First-principles data

| formula | symmetry | system | method | remark | surface energy relative to the bulk and H2 molecules [J/m²] |
|---|---|---|---|---|---|
| SnGe2 | I41/amd | (001) surface, 9.0 Å film, hydrogen-capped | DFT (LDA) | - | 0.192 |
| SnGe | P63mc | (10-10) facet, d_slab = 11.2 Å, hydrogen termination | MACE-MPA-0 (machine-learned potential) | - | 0.335 |
| GeSi4 | I41/amd | (001) facet, d_slab = 13.7 Å, hydrogen termination | DFT-r2SCAN | - | 0.476 |
| Ge2Si | P2/m | (001) facet, d_slab = 9.7 Å, hydrogen termination | DFT-r2SCAN | - | 0.280 |
| Ge4Si | I41/amd | (101) facet, d_slab = 11.8 Å, hydrogen termination | r2SCAN+rVV10+SOC | doubtful: it includes the strain energy of another functional's geometry | 0.408 |
| GeSi3 | Pmmn | (001) facet, d_slab = 16.4 Å, hydrogen termination | DFT-PBEsol | doubtful: the cell's symmetry or starting geometry may have kept it from a lower structure | 0.563 |
| elemental silicon (Si) | - | (311) facet, d_slab = 13.1 Å, hydrogen termination | N12 | - | 0.502 |
| Si2GeSn | Fmm2 | (010) surface, 4.8 Å film, hydrogen-capped | DFT-PBEsol | - | 0.286 |
| Ge5Si | P21/m | (001) facet, d_slab = 9.7 Å, hydrogen termination | DFT-r2SCAN | - | 0.204 |
| SnGe5 | P21/m | (010) facet, d_slab = 4.1 Å, hydrogen termination | vdW-DF-cx | doubtful: it includes the strain energy of another functional's geometry | 0.360 |
| SnGe3 | C2 | (100) facet, d_slab = 4.2 Å, hydrogen termination | DFT-HSE06 | doubtful: it includes the strain energy of another functional's geometry | 0.308 |
| SiGe | Pnnm | (001) surface, 7.9 Å film, hydrogen-capped | DFT-PBEsol | - | 0.256 |